Calculated properties

LiAgS (space group I4/mmm) / SevenNet-0 (machine-learned potential) / formation energy -0.69 eV/atom
LaB6 (space group Pm-3m) / DFT (PBE) / DOS near E_F (about ±0.4 eV) 0.119 states/eV per atom
TiSSe (space group P3m1) / PBE+D3(BJ) / formation energy -1.27 eV/atom
Rh3CoNi2 (space group R32) / SevenNet-0 (machine-learned potential) / bulk modulus B 206 GPa
Zn3S2Se (space group Cm) / PET-OMAD-S (machine-learned potential) / volume per atom 20.2 Å^3/atom
zinc-blende ZnTe / DFT (PBEsol) / calculated energy gap 1.24 eV; vs experiment: band gap 2.26 eV (cubic, 300 K)
YIn3, thin (111)-oriented layer, thickness ~11 Å, Pb replacing the outermost In atoms / DFT (PBE) / average nearest-neighbour interatomic distance 3.229 Å / separation of the outermost nuclei along the surface normal 8.516 Å / distance from a substituted site to the nearest host atom in the film 3.313 Å
ordered AlP0.5As0.5 (space group P-4m2), (100) slab, thickness t = 9.9 Å / DFT (PBE) / electron affinity (EA) 4.60 eV
Pb2SSe (space group P3m1) / DFT (PBE) / volume per atom 35.0 Å^3/atom
NiCo2Ge2 (space group P3m1) / PET-OMat-S (machine-learned potential) / volume per atom 13.0 Å^3/atom
alpha-cristobalite SiO2, (100) slab, thickness t = 7.6 Å / DFT-LDA / E_vac − E_VBM 8.14 eV; vs experiment: SiO2 (amorphous): ionisation energy 9.4 eV
Fe2CoNi (space group P4/mmm), (110) slab, thickness t = 8.1 Å / DFT (PBE) / workfunction 4.41 eV
Ta3Nb3As5P (space group Cm) / DFT (PBEsol) / volume per atom 16.8 Å^3/atom
Z phase (NbCrN) / DFT (PBE) / cell parameter a 3.023 Å / c-axis lattice parameter 7.375 Å; vs experiment: a = 3.037, c = 7.391 Å (Z-phase)
SnGeSe4 (space group P2/m) / PBE+D3(BJ) / average interlayer distance d 5.915 Å
SrCdGeTe4, thin (100)-oriented layer, approximately 13 Å thick, indexed in the ordered unit cell, with Se on the outermost Te sites / HSE06@PBE / electron affinity (EA) 4.51 eV
Zn3Ta2O8 (space group C2/c), neutral Ta_Zn center (site 1 of 2), relative to the pure elements, supercell of 26 atoms / MACE-MPA-0 (machine-learned potential) / formation energy 1.18 eV
HfZr5Au2Ag (space group Fmm2) / DFT-LDA (remark: doubtful: it includes the strain energy of another functional's geometry) / formation energy -0.32 eV/atom
Fe2NiNO (space group I4mm), (110) slab, thickness t = 5.9 Å / PET-OMat-S (machine-learned potential) / surface energy σ 0.75 J m⁻²
LaLuRh6B4 (space group P6/mmm) / DFT (r2SCAN) / cell parameter a 5.400 Å / c-axis lattice parameter 6.311 Å
Ni20B6Sn3 (space group Fm-3m), neutral V_Ni center (3-fold site), 29-atom supercell / DFT (r2SCAN) (remark: doubtful: the result may have an error that comes from the set-up or the analysis) / average displacement of first-nearest-neighbor atoms away from the defect site 0.066 Å
AlCl3 (space group C2/m), 2D form, 3L / PBE+D4 / calculated energy gap 5.18 eV
ordered Zr0.5Ti0.5GeSi (space group F222), (110) slab, thickness t = 6.6 Å / PET-OMat-S (machine-learned potential) / surface energy σ 1.44 J m⁻²
Rb2Pd3Se4 (space group Fddd), (010) slab, thickness t = 8.5 Å / DFT (r2SCAN) / workfunction 4.48 eV